Simulation summary

r2SCAN gives Al2SiTe (space group I-42d, tetragonal) a r2SCAN electron-phonon coupling constant λ at a doping of 0.1 holes per atom of 0.56, a logarithmic average frequency of the Eliashberg function α²F(ω) from r2SCAN with 0.1 doped holes per atom of 13.6 meV, an anisotropic Tc at a doping of 0.1 holes per atom (r2SCAN) of 2.2 K and a r2SCAN-calculated critical temperature for superconductivity at a hole doping level of 0.1 per atom of 2.2 K.
r2SCAN gives CoSb2-type IrN2 a r2SCAN electron-phonon coupling constant λ at a doping of 0.1 holes per atom of 0.77, a logarithmic average frequency of the Eliashberg function α²F(ω) from r2SCAN with 0.1 doped holes per atom of 37.4 meV, an anisotropic Tc at a doping of 0.1 holes per atom (r2SCAN) of 18.6 K and a r2SCAN-calculated critical temperature for superconductivity at a hole doping level of 0.1 per atom of 17.2 K.
r2SCAN predicts that MgHgSn2P4 (space group I-4, tetragonal) has a r2SCAN electron-phonon coupling constant λ at a doping of 0.1 holes per atom of 0.38, a logarithmic average frequency of the Eliashberg function α²F(ω) from r2SCAN with 0.1 doped holes per atom of 11.7 meV, an anisotropic Tc at a doping of 0.1 holes per atom (r2SCAN) of 0.3 K and a r2SCAN-calculated critical temperature for superconductivity at a hole doping level of 0.1 per atom of 0.3 K.
r2SCAN gives MgHg2Te3 (space group Imm2, orthorhombic) a r2SCAN electron-phonon coupling constant λ at a doping of 0.1 holes per atom of 0.31, a logarithmic average frequency of the Eliashberg function α²F(ω) from r2SCAN with 0.1 doped holes per atom of 5.1 meV, an anisotropic Tc at a doping of 0.1 holes per atom (r2SCAN) of 0.0 K and a r2SCAN-calculated critical temperature for superconductivity at a hole doping level of 0.1 per atom of 0.0 K.
r2SCAN predicts that CsPrHgTe3 (space group Cmcm, orthorhombic) has a r2SCAN electron-phonon coupling constant λ at a doping of 0.1 holes per atom of 0.22, a logarithmic average frequency of the Eliashberg function α²F(ω) from r2SCAN with 0.1 doped holes per atom of 5.6 meV, an anisotropic Tc at a doping of 0.1 holes per atom (r2SCAN) of 0.0 K and a r2SCAN-calculated critical temperature for superconductivity at a hole doping level of 0.1 per atom of 0.0 K.
r2SCAN gives SrCuScSe3 (space group Cmcm, orthorhombic) a r2SCAN electron-phonon coupling constant λ at a doping of 0.1 holes per atom of 0.20, a logarithmic average frequency of the Eliashberg function α²F(ω) from r2SCAN with 0.1 doped holes per atom of 12.2 meV, an anisotropic Tc at a doping of 0.1 holes per atom (r2SCAN) of 0.0 K and a r2SCAN-calculated critical temperature for superconductivity at a hole doping level of 0.1 per atom of 0.0 K.
r2SCAN predicts that Mg2In2Te5 (space group P-3m1, trigonal) has a r2SCAN electron-phonon coupling constant λ at a doping of 0.1 holes per atom of 1.01, a logarithmic average frequency of the Eliashberg function α²F(ω) from r2SCAN with 0.1 doped holes per atom of 3.9 meV, an anisotropic Tc at a doping of 0.1 holes per atom (r2SCAN) of 3.0 K and a r2SCAN-calculated critical temperature for superconductivity at a hole doping level of 0.1 per atom of 2.9 K.
r2SCAN gives CuPS (space group Pnma, orthorhombic) a r2SCAN electron-phonon coupling constant λ at a doping of 0.1 holes per atom of 0.23, a logarithmic average frequency of the Eliashberg function α²F(ω) from r2SCAN with 0.1 doped holes per atom of 18.2 meV, an anisotropic Tc at a doping of 0.1 holes per atom (r2SCAN) of 0.0 K and a r2SCAN-calculated critical temperature for superconductivity at a hole doping level of 0.1 per atom of 0.0 K.